Simulation summary

Formula; Case; Method; Remark; Result
non-crystalline Si3N4 with 4.3 surface NH2 and 4.3 surface NH per square nanometer; "reaction N-H* + Ru(EtCp)2 → N-Ru(EtCp)* + EtCpH (Ru(EtCp)2 = bis(ethylcyclopentadienyl)ruthenium) at a full inhibitor layer of benzotriazole (bound by benzotriazole + NH2* → C6H4N3* + NH3; 3.4 per nm²), less one molecule per cell,, A = 1.16 nm² per cell"; optB88-vdW//r2SCAN+rVV10; "not checked against measurements; its edge-sharing tetrahedra may be unusually reactive; one patch of a glass that a learned potential made; the slab has a lower form"; "transition-state energy (relative to the separated reactants) 1.49 eV; activation barrier (from the adsorbed state) 2.87 eV; shift of the transition-state energy by the inhibitor (inhibited less uninhibited surface, each at its best site) 0.20 eV; reaction energy (from the separated reactants to the adsorbed products) 0.61 eV; reaction energy (from the separated reactants to the separated products) 1.58 eV"
gaseous SnH2(iPr); name: dihydrido(isopropyl)tin; binary-encounter-Bethe (BEB) theory on Hartree-Fock orbitals with an ωB97M-V threshold; not checked against measurements; "peak total electron-impact ionization cross section 13.2 Å²; electron energy at the peak of the ionization cross section 65 eV"